Computed values

formula; space group; system; functional; remark; result
amorphous In-Ga-Zn oxide (In:Ga:Zn = 5:1:3); -; random atom, defect-free; LAK ΔSCF on r2SCAN geometries; "not checked against measurements; a learned potential made the glass"; "shift in In 3d core-electron binding energy (ΔCEBE) from the In average of the film without defects, maximum of 8 sites 0.41 eV; 1-standard-deviation spread of the In 3d XPS chemical shift over 8 sites 0.21 eV; avg. ΔBE(O 1s) (32 sites, vs. mean O BE of the defect-free film) -0.06 eV; O 1s core-level binding energy shift relative to the O average in the defect-free film (minimum over 32 sites) -0.89 eV; shift in O 1s core-electron binding energy (ΔCEBE) from the O average of the film without defects, maximum of 32 sites 0.80 eV; 1-standard-deviation spread of the O 1s XPS chemical shift over 32 sites 0.38 eV"
InGaZnO4 (amorphous); -; "O vacancy (charge +1; the missing O was bonded to 1 Ga and 3 Zn; nearest metals Ga at 1.6 Å, Zn at 2.0 Å, Zn at 2.7 Å, Zn at 2.8 Å and Ga at 3.6 Å)"; HSE06 on r2SCAN geometries; "not checked against measurements; a learned potential made the glass; this form is never the stable one in HSE06"; "standard deviation of the full EPR spectrum due to In, Ga and H hyperfine splittings 80.3 mT; overall ESR hyperfine broadening from In, Ga and H nuclei (standard deviation σ, single dominant nucleus excluded) 3.4 mT; fractional spin participation ratio in a supercell of approximately 170 atoms 0.031"
beta-Si3N4; P6_3/m, hexagonal; H_N, 2c (on the threefold axis) N site, charge +2, no free-carrier scattering, 1e20 defects/cm³; PBEsol (partly with r2SCAN force constants) + T-matrix and Boltzmann transport; "the same calculation in r2SCAN missed its lab check on dopants that give free carriers; this method makes the pure crystal's conductivity far too high; rough, as a distortion around the defect is nearly unstable"; "mean phonon-defect scattering rate τ⁻¹ at 2 THz from the mass perturbation VM alone 0.031 ns⁻¹; mean phonon-defect scattering rate τ⁻¹ at 3 THz from the mass perturbation VM alone 0.19 ns⁻¹; mean phonon-defect scattering rate τ⁻¹ at 4 THz from the mass perturbation VM alone 0.36 ns⁻¹; mean phonon-defect scattering rate τ⁻¹ at 6 THz from the mass perturbation VM alone 2.2 ns⁻¹; mean phonon-defect scattering rate τ⁻¹ at 8 THz from the mass perturbation VM alone 11 ns⁻¹; mean phonon-defect scattering rate τ⁻¹ at 12 THz from the mass perturbation VM alone 25 ns⁻¹"
c-BN; -; As_N; r2SCAN with HSE06 band edges; -; "q_max (stable charge states) 2 e; lower end of the stable charge-state range 0.00 e"
free pair of neutral argon and mercury atoms; -; lowest electronic state found, relative to the separate atoms; scalar-relativistic r2SCAN; not checked against measurements; "pair potential V(r) at r = 2.2 Å 2.343 eV; pair potential V(r) at r = 2.4 Å 1.238 eV; pair potential V(r) at r = 2.6 Å 0.642 eV; pair potential V(r) at r = 2.8 Å 0.321 eV; pair potential V(r) at r = 3 Å 0.150 eV; pair potential V(r) at r = 3.25 Å 0.047 eV"
decomposition of surface-bound SiIN(CH3)2 to surface-bound N(CH3)2 and SiI on silicon-terminated TaSi2(10-12); -; -; optB88-vdW//rev-vdW-DF2; the same calculation in rev-vdW-DF2 missed its lab check; forward barrier Ea,fwd, referenced to the adsorbed reactant 0.45 eV
polar Pca2₁ phase of ZrO2 with 12.5 cat.% Ce; -; (001) film at 0% biaxial strain, one quasi-random Zr28Ce4O64 cell; r2SCAN+rVV10; not checked against measurements; "lattice constant a 5.307 angstrom; unit-cell parameter b 5.112 angstrom; c 5.141 angstrom"
dissociation of adsorbed H2O into adsorbed OH and H on Cl-precovered Rh(111) (7.0 Cl atoms per nm²); -; 1.01 nm² cell; r2SCAN+rVV10//rev-vdW-DF2; "the same calculation in rev-vdW-DF2 missed its lab check on clean surfaces' barriers; the slab's lower magnetic state isn't used"; "forward barrier Ea,fwd, referenced to the adsorbed reactant 1.60 eV; Ea,rev (from separately adsorbed products) 0.60 eV; ETS relative to the gas-phase reactant 0.85 eV; change in apparent activation energy relative to the clean surface, both measured from the gas phase 0.53 eV"
cleavage of the Si–N bond by aqueous HF2⁻ in the Si(NH2)3-NHSi(CH3)3 cluster model of SiCN; -; 3 further explicit waters, etchant at 1 mol/L, associative path; B3LYP-D4/C-PCM; "this method missed its lab check; probably overstates the barrier, as another protonated group would leave first; ωB97M-V's Si-N barriers are far below those from measured etch rates"; ΔG(lower → upper point) at T = 25 °C using the barrier-determining pair from ωB97M-V 39.3 kJ mol⁻¹
a-SiO2 (4.1 OH/nm²); -; "band of the N-C stretch of CH3 bonded to N (mixed with the C-C stretch of CH3 bonded to C; the lower in wavenumber of 2 such; 2 modes per cell) at the reacting site before the step O-H* + O-Hf(NEtMe)3* → (O)2Hf(NEtMe)2* + HNEtMe (earlier: Hf(NEtMe)4 binds at O-H and loses NEtMe as HNEtMe), 1.5 nm² cell"; r2SCAN+rVV10; "not checked against measurements; one small patch, and a learned potential made the glass"; IR band intensity per simulation cell (electric field along the surface normal) 32 km/mol
w-AlN:Lu with Lu at 33.3% of cation sites; -; (0001) film at -1% biaxial strain, one quasi-random Al32Lu16N48 cell; DFT (PBEsol); the same calculation in r2SCAN+rVV10 missed its lab check; k_t² 13.2 %
amorphous In-Ga-Zn oxide (In:Ga:Zn = 1:3:2); -; "Ga atom (with a share of the trapped electrons; neighbours O at 1.86, 1.89 and 1.90 Å; nearest metal Ga at 2.51 Å; 1.6 Å from the defect) at an O vacancy (charge 0; the missing O was bonded to 1 In and 2 Ga; nearest metals Ga at 1.5 Å, Ga at 1.6 Å, In at 2.7 Å, Zn at 3.3 Å and In at 3.5 Å)"; r2SCAN meta-GGA; "such values missed their lab check; a learned potential made the glass"; "quadrupole interaction constant C_Q of the ⁷¹Ga nucleus -15.5 MHz; η (EFG) 0.44"